According to rev-vdW-DF2//r2SCAN+rVV10, the reaction O-H* + Ru(EtCp)2 → O-Ru(EtCp)* + EtCpH (Ru(EtCp)2 = bis(ethylcyclopentadienyl)ruthenium) at a full inhibitor layer of CF3COOH (bound by CF3COOH + OH* → C2O2F3* + H2O; 3.4 per nm²), less one molecule per cell, on amorphous SiO₂ with 4.1×10¹⁴ OH/cm² (1.45 nm² cell) (remark: not checked against measurements; an unconfirmed saddle; one patch of a glass that a learned potential made; the slab has a lower form) has a saddle-point energy relative to the isolated reactants of 1.86 eV and an energy barrier with respect to the adsorbed state of 2.58 eV.